Simulation summary

With r2SCAN+rVV10, we obtain for a slab of Pca2_1 Hf0.5Zr0.5O2(111) in contact on both sides with the (111) surface of short-circuited rhodium electrodes (6 cation planes thick, ordered alloy, fcc Rh strained to fit the film, abrupt single-domain model, polarization counted from cubic fluorite, with 1 O removed for each outermost cation at its top interface, at the bottom electrode) (remark: this method missed its lab check; includes any change in the interface's bonding) a change in the electron barrier on polarization switching (pointing away from the electrode minus toward it) of -0.21 eV and an effective screening length of -0.030 Å.
Calculations on the reaction CH2CCH* → CH2C* + CH* on Mo/Si-terminated tetragonal MoSi2(110) with r2SCAN+rVV10//rev-vdW-DF2 (remark: not checked against measurements) yield a reaction energy (each species adsorbed separately) of -1.05 eV.
With r²SCAN, we obtain for an O atom (bonded to 1 Ga and 3 Zn; 2.84 Å from the defect) at an O vacancy with one H 3.5 Å away (charge -1; as H on metal; the missing O was bonded to 2 Ga and 1 Zn; the metals nearest to the vacant site are Ga at 1.3 Å, Ga at 1.8 Å, Zn at 2.1 Å, Ga at 3.2 Å and Ga at 3.5 Å) in amorphous Ga-Zn-O with Ga:Zn = 2:1 (remark: not checked against measurements; a learned potential made the glass; metals trap two of the electrons; without the cell's charged background, about 0.2 eV higher per unit of positive charge; with the core hole its sign may differ) an initial-state O 1s binding-energy shift (relative to its element's mean in the defect-free film) of 0.03 eV and an initial-state O 1s binding-energy shift (relative to the same atom without the defect) of -0.03 eV.
With r²SCAN, we obtain for Zr impurity in MoC (molybdenum carbide) in P-6m2 (chemical-potential range limited by precipitation of the pure elements or by vacancies forming spontaneously, without other compounds as competing phases) (remark: this method missed its lab check) an equilibrium activation energy of diffusion by Mo vacancies, from its most stable site (Mo-rich) of 8.48 eV and an equilibrium activation energy of diffusion by Mo vacancies, from its most stable site (C-rich) of 8.05 eV.
With HSE06 on r2SCAN geometries, we obtain for a Zn atom (with a share of the trapped electrons; neighbours O at 1.93, 2.02 and 2.14 Å; nearest metal Zn at 2.36 Å; 4.3 Å from the defect) at interstitial H (charge -1; as a hydroxyl; nearest metals Zn at 2.3 Å, In at 2.5 Å, Ga at 2.8 Å, In at 3.0 Å and Zn at 3.2 Å) in amorphous InGaZnO_x (In/Ga/Zn molar ratio 5/1/6) (remark: such values missed their lab check; a learned potential made the glass; it may ionize in a larger cell; metals trap two of the electrons, and in HSE06 such forms are almost never as stable as charge +1; includes a lasting rearrangement of the glass) a quadrupole coupling C_Q of ⁶⁷Zn of -21.8 MHz and a field-gradient asymmetry η of 0.82.
With harmonic transition-state theory on rev-vdW-DF2, we obtain for dissociation of adsorbed CH2C(O)CHCCH into CH2C(O)CHCC* and H* on Al-terminated NiAl(100) (remark: this method missed its lab check on barriers) a log10 of the forward rate constant in s⁻¹ (200 °C) of 0.4, a log10 of the forward rate constant in s⁻¹ (300 °C) of 2.7, a log10 of the forward rate constant in s⁻¹ (400 °C) of 4.3 and a log10 of the backward rate constant in s⁻¹ (300 °C, per site at unit coverages) of 5.0.
With r²SCAN, we obtain for boron in an interstitial position in Ta2N (tantalum nitride) in P-31m (energetically preferred kick-out site, B on the N site with the N atom pushed off-lattice, B coordinated by 6 Ta) (remark: rough, from a coarse k-mesh) a relaxation volume of 6.2 Å³.
With r2SCAN+rVV10, we obtain for a bilayer of GaSe-type GaInS2 (S-In-Ga-S from the bottom) on PtSe2 sliding from AbC AbbA to AbC BccB stacking (stacking written from the bottom layer up, anion sites capitalized, lattice mismatch fully accommodated by strain) (remark: not checked against measurements) a lattice constant of 3.698 Å, a biaxial strain of the PtSe2 layer of 0.30 %, a biaxial strain of the GaSe-type GaInS2 (S-In-Ga-S from the bottom) layer of -0.31 %, a magnitude of the electrostatic potential step across a lone GaSe-type GaInS2 layer on this lattice of 0.418 V, a change in the electrostatic potential step (vacuum above minus below) of -73.9 mV and a switchable 2D polarization (half the magnitude of the change in the vertical dipole per area) of 0.327 pC/m.
Calculations on a neutral Ge atom on Si's site in clean Si(001)-(2×1) surface, εxx = εyy = +3.0% (A = 2.51 nm² per surface cell) with r2SCAN+rVV10 (remark: this method missed its lab check) yield a segregation energy from the ninth atomic layer to the second atomic layer (negative if favourable) of -0.04 eV.
Calculations on an O atom (neighbours Zn at 1.91 Å (which has 4 O), In at 2.11 Å (5 O), In at 2.19 Å (6 O)) in amorphous InGaZnO_x (In/Ga/Zn molar ratio 1/4/1) (quenched, defect-free, sample ID 4, 1 eV broadening applied, energy calibrant: measured ZnO peak) with LAK with a full core hole on r2SCAN geometries (remark: such values missed their lab check; a learned potential made the glass) yield an onset of the O K-edge absorption (where the cross-section reaches 0.25 Mb) of 531.30 eV, a centroid of the O K-edge absorption (over 528 to 548 eV) of 538.01 eV, a peak energy of the O K-edge absorption (1st of 4 peaks) of 533.1 eV, a peak energy of the O K-edge absorption (2nd of 4 peaks) of 536.6 eV, a peak energy of the O K-edge absorption (3rd of 4 peaks) of 539.6 eV and a peak energy of the O K-edge absorption (4th of 4 peaks) of 543.9 eV.
Calculations on one H substituting for O in amorphous In-Sn-Zn oxide (In:Sn:Zn = 3:1:2) (EF = EC, 11 sampled sites capable of trapping electrons) with HSE06 (relaxed in HSE06) (remark: a learned potential made the glass; not checked against measurements) yield a share of sites whose stable charge is +1 of 100 %.
Calculations on the gas-phase ligand exchange Pt(MeCp)(CH3)3 + SiH(CH3)3 → PtH(MeCp)(CH3)2 + Si(CH3)4 with ωB97M-V//ωB97X-D3(BJ) (remark: not checked against measurements; part of the path wasn't followed, so the barrier may be higher; a far lower saddle may exist) yield an activation enthalpy at 298 K (from separated reactants, singlet path) of 175.5 kJ/mol.
With r²SCAN, we obtain for an O atom (bonded to 1 In and 2 Zn; 2.91 Å from the defect) at an O vacancy with one H 2.9 Å away (charge -1; as H on metal; the missing O was bonded to 1 Ga and 3 Zn; the metals nearest to the vacant site are Zn at 1.7 Å, Ga at 1.7 Å, Zn at 1.7 Å, Zn at 2.6 Å and Zn at 2.9 Å) in amorphous In-Ga-Zn oxide (In:Ga:Zn = 1:3:6) (remark: such values missed their lab check; a learned potential made the glass; metals trap two of the electrons, and in HSE06 such forms are almost never as stable as charge +1) a quadrupole coupling C_Q of ¹⁷O of 4.93 MHz and a field-gradient asymmetry η of 0.16.
With rev-vdW-DF2 on r2SCAN+rVV10 geometries, we obtain for the reaction Hf-N + H2 → Hf-H + H-N of one molecule with one Hf-N bond in vitreous Hf2Si2O5N2 (one typical bond, r = 2.46 Å, θ(Hf–N–X) = 94°/94°/127°, nearest neighbors of attacked Hf: 5 O and 3 N, of leaving N: 1 Si and 3 Hf) (remark: not checked against measurements; a learned potential made the glass; the search is unsure in glasses with a metal) an energy of the molecule beside the bond before it reacts (relative to the free gas and the empty glass) of 1.04 eV.
Calculations on an O atom (bonded to 3 Ga at 1.87 to 1.90 Å) in amorphous-phase Ga2O3 (quenched sample no. 7, free of defects) with HSE06 on r2SCAN geometries (remark: such values missed their lab check; a learned potential made the glass) yield a quadrupole coupling C_Q of ¹⁷O of 6.67 MHz.
With HSE06 on r2SCAN geometries, we obtain for an O atom (neighbours Ga at 1.82 Å (which has 4 O), Ga at 1.89 Å (4 O), In at 2.12 Å (6 O); 2.58 Å from the defect) at interstitial H (charge -1; as H on metal; nearest metals Ga at 1.7 Å, Zn at 1.7 Å, Zn at 2.7 Å, Ga at 3.3 Å and Ga at 3.3 Å) in amorphous-phase InGaZnO4 (remark: such values missed their lab check; a learned potential made the glass; usually not the lowest form at this charge; includes a lasting rearrangement of the glass) a quadrupole coupling C_Q of ¹⁷O of 5.31 MHz and a field-gradient asymmetry η of 0.74.
With r2SCAN+rVV10, we obtain for the band of the antisymmetric Si-C stretch of CH3 bonded to Si (mixed with the motion of the slab's own bonds; rock of CH3 bonded to Si; 2 modes per cell) at the reacting site before the step O-SiMe3* + AlMe3 → O-AlMe2* + SiMe4 (earlier: SiMe3(NMe2) binds at O-H and loses NMe2 as HNMe2) on α-cristobalite SiO2(101) with 4.9 single silanols per nm² (1.6 nm² cell) (remark: such values missed their lab check in r2SCAN+rVV10; less sure, as it couples to atoms that were held) a harmonic wavenumber of the band's lowest mode of 688 cm-1 and a harmonic wavenumber of the band's highest mode of 692 cm-1.
Calculations on the surface reaction SiH2Cl2* → SiH2Cl* + Cl* on silicon-terminated CoSi2(111) precovered with 3.6 CO/nm² (in-plane cell area 1.12 nm²) with RPBE//rev-vdW-DF2 (remark: not checked against measurements) yield a reaction energy (each species adsorbed separately) of -0.08 eV.
With collision theory for hard spheres 5 Å across, we obtain for the gas-phase reaction Nb(CH3O)5 + HI → Nb(CH3O)4I + CH3OH (remark: not checked against measurements; no saddle was found, and the real rate may be far lower) a log10 of an upper bound on the rate constant in cm³ molecule⁻¹ s⁻¹ (100 °C, high-pressure limit) of -9.6, a log10 of an upper bound on the rate constant in cm³ molecule⁻¹ s⁻¹ (200 °C, high-pressure limit) of -9.6, a log10 of an upper bound on the rate constant in cm³ molecule⁻¹ s⁻¹ (300 °C, high-pressure limit) of -9.5 and a log10 of an upper bound on the rate constant in cm³ molecule⁻¹ s⁻¹ (400 °C, high-pressure limit) of -9.5.
With optB86b-vdW on r2SCAN geometries, we obtain for calcium diffusion by exchange with a vacancy in intermetallic RhAl in Pm-3m (replacing rhodium, with a rhodium-site vacancy as its partner) (remark: the same calculation in r2SCAN missed its lab check; may not be converged with the cell's size; an upper bound) an activation energy of diffusion at a fixed vacancy concentration of 3.16 eV.
With r2SCAN with HSE06 band edges, we obtain for chromium in an interstitial position in bromellite (BeO) (remark: a lower state may be missing; less sure for a partly filled d or f shell; an unsure finite-size correction; a charge may not be stable; the host's gap may be too narrow) a transition level above valence band (-2/-3) of 9.12 eV, a transition level below conduction band (-2/-3) of 0.44 eV, a transition level above valence band (-3/-4) of 9.25 eV and a transition level below conduction band (-3/-4) of 0.32 eV.
With PW6B95-D3(BJ)//ωB97X-D3(BJ), we obtain for the gas-phase ligand exchange Ir(Me-amd)(CO)2 + Si2H6 → IrH(CO)2 + CH3NC(CH3)N(CH3)SiH2SiH3 (Me-amd: N,N'-dimethylacetamidinate) (remark: not checked against measurements) a reaction enthalpy at 298 K of 114.9 kJ/mol.
With r2SCAN+rVV10, we obtain for rock-salt GaN co-doped with 25 at.% Be and 25 at.% Hf (cation basis) (stress-free, Ga24Be12Hf12N48 SQS supercell, one configuration) a volume per cation site of 20.34 Å³.
Calculations on planar-constrained hexagonal h-AlN with 8.33% of the cations replaced by Ca and 8.33% by Zr (epitaxially strained to the (0001) plane of the wurtzite phase at +2% biaxial strain, single Al40Ca4Zr4N48 SQS) with HSE06 on r2SCAN+rVV10 geometries (remark: not checked against measurements) yield an energy relative to the wurtzite film of 234.1 meV per formula unit.